1. Hf2TiN3 (space group P-3m1), (10-10) surface, 5.5 Å film: GGA-PBE E_vac − EF 3.9 eV
2. ZrTiSi₂ (space group #11), (010) surface plane, 3.7 Å thick: revPBE E_vac − EF 3.9 eV